Computed values

Calculations on a (10-11)-oriented surface of RhTc2O6 (P-31m) with r2SCAN yield a WF of 5.56 eV.